Simulation summary

* Al3Ti (I4/mmm), I bound to the Ti vacancy, I next to 3 Ti and 9 Al, one Al atom moved from its own site to a site of Ti, including the vacancy's formation, I taken from I2 gas, removed Ti referred to the pure element: r2SCAN+rVV10 on rescaled r2SCAN geometries (remark: not checked against measurements) solution energy E_sol excluding zero-point energy 4.46 eV, ΔE_sol (with r2SCAN ZPE correction) 4.48 eV
* IrO2 (P42/mnm), N trapped at a vacancy of Ir, N next to 1 O, host O displaced off the lattice sites, including the vacancy's formation, N taken from NH3 with release of H2, removed Ir referred to the pure element: r2SCAN+rVV10 on rescaled r2SCAN geometries (remark: not checked against measurements) solution energy E_sol excluding zero-point energy 6.13 eV, ΔE_sol (with r2SCAN ZPE correction) 5.77 eV
* an extra Na atom in amorphous Sc2O3, charge +1, Fermi level at mid-gap, mean over cells' lowest sites: r2SCAN+rVV10 on r2SCAN geometries (remark: not checked against measurements; a learned potential made the glass) solution energy with respect to elemental bulk Na -1.21 eV, insertion energy relative to an isolated Na atom -2.34 eV
* W (Pm-3n), S at a vacancy trap site, the lowest of the inequivalent W sites, S next to 8 W, including the vacancy's formation, S taken from H2S with release of H2: RPBE on rescaled r2SCAN geometries (remark: not checked against measurements) solution energy E_sol excluding zero-point energy 2.44 eV, ΔE_sol (with r2SCAN ZPE correction) 2.36 eV
* AlTi2N (P63/mmc), Rh-on-N substitution: PBEsol on r2SCAN geometries (remark: not checked against measurements) solution energy of Rh relative to bulk Rh and N2 7.50 eV
* extra Pt atom in organosilicate glass (SiCOH), CH2 bridge fraction 25%, charge +1, Fermi level at mid-gap, mean over cells' lowest sites: r2SCAN+rVV10 on r2SCAN geometries (remark: not checked against measurements; the glass is a bond-switching model) solution energy with respect to elemental bulk Pt 4.26 eV, insertion energy relative to an isolated Pt atom -1.85 eV
* a-SiBCN containing 8 at.% H (Si28B24N54C8H10 cell), one NO molecule, at one cell's lowest site, centred 3.01 Å from the nearest atom of the undisturbed glass, closest contact N to H 2.44 Å: r2SCAN+rVV10 (remark: not checked against measurements; the glass is a bond-switching model; the search can miss sites where the gas takes an electron or reacts; for the intact gas, which may also react with the glass) dissolution energy (referenced to the free gas, negative if favorable) -0.50 eV, vibrational zero-point contribution to the solution energy E_sol 0.03 eV
* Cr interstitial in hydrogenated amorphous silicon nitride (a-SiN:H, 20 at.% H), charge 0, mean over cells' lowest sites: r2SCAN meta-GGA (remark: not checked against measurements; the glass is a bond-switching model; the guest binds to a flaw of the glass in some cells) solution energy with respect to elemental bulk Cr 0.73 eV, insertion energy relative to an isolated Cr atom -2.76 eV
* MgAl2O4 in the amorphous state, one triplet O2 molecule, at one cell's lowest site, centred 2.22 Å from the nearest atom of the undisturbed glass, closest contact O to O 2.44 Å: rev-vdW-DF2 on r2SCAN+rVV10 geometries (remark: not checked against measurements; a learned potential made the glass; the search can miss sites where the gas takes an electron or reacts) dissolution energy (referenced to the free gas, negative if favorable) 1.44 eV
* extra Ti atom in organosilicate glass (SiCOH), CH2 bridge fraction 25%, charge +2, Fermi level at mid-gap, mean over cells' lowest sites: DD-PBE0 on r2SCAN geometries (remark: not checked against measurements; the glass is a bond-switching model) insertion energy relative to an isolated Ti atom -2.67 eV
* single Ge interstitial in amorphous sp² BN, charge +2, Fermi level at mid-gap, mean over cells' lowest sites: DD-PBE0 on r2SCAN geometries (remark: not checked against measurements; the glass is a bond-switching model; the glass settled further in some cells) insertion energy relative to an isolated Ge atom -3.16 eV
* AlTiN2 (I41/amd), Sb-on-Ti substitution, an ordered alloy: PBEsol on r2SCAN geometries (remark: not checked against measurements) defect formation energy of dissolved Sb, chemical potentials fixed by bulk Sb and bulk Ti 7.94 eV